DFT results

NaFe4In2SbO12 [Pmma]
functional: r2SCAN+U
volume: 11.7 Å³ per atom

MnSc2AlO6 [P-6m2]
functional: r2SCAN+U
density: 4.15 g/cm³
energy above competing phases: 43 meV/atom

Mo2CrB2 [P4/mbm]
functional: DFT-PBEsol
shear modulus: 200 GPa
Young's modulus: 498 GPa

Cu3Cr2F17 [C2/m]
functional: r2SCAN+rVV10
largest atomic moment: 1.52 μB
magnetisation: 0.00 T
lead of parallel spins over the best other order: -74 meV per magnetic atom

La2Co15Ni2 [R-3m], double counting: fixed, bands: pbesol, kelvin: 600
functional: PBEsol+DMFT at 600 K with a fixed double counting
magnetic ions' share of the states at the poorer edge of the gap by DMFT, taken as 0 if there is no gap or a wide band sets it: 0.00 %
mean lasting moment of the Co atoms by DMFT: 0.78 μB

AlTi2N3 [Immm]
functional: DFT (r2SCAN)
net magnetic moment: 0.00 μB per atom

AgFeO(SeO3) [P1]
functional: r2SCAN+U+rVV10
formation energy: -0.99 eV per atom

Co(H2PO2)Cl·H2O [Pbca]
functional: r2SCAN+U+rVV10
shear modulus: 11 GPa
Young's modulus: 28 GPa

Mg3Ga2O4 [P2_1/m]
functional: DFT (r2SCAN)
density: 4.62 g/cm³
energy above competing phases: 62 meV/atom
cohesive energy: 4.78 eV/atom
states at Fermi level: 0.07 per eV per atom

NaMgHgSbTe [P3m1]
functional: r2SCAN+rVV10
bulk modulus: 34 GPa

InGe2Sb [I-42d], (114) surface
functional: r2SCAN+rVV10
surface energy: 0.71 J/m²

MnAl3N4 (100) [Cm]
functional: DFT (r2SCAN)
surface energy: 1.92 J/m²

CoAlO3 [R-3]
functional: hybrid DFT (HSE06)
theoretical band gap: 4.49 eV

Zr4MnRuO [F-43m]
functional: DFT (r2SCAN)
shear modulus: 73 GPa
Young's modulus: 185 GPa

Ga6Se [P-1]
functional: DFT (r2SCAN)
formation energy: -0.15 eV per atom

Y2Mg3As2N2 [R-3m]
functional: hybrid DFT (HSE06)
theoretical band gap: 0.64 eV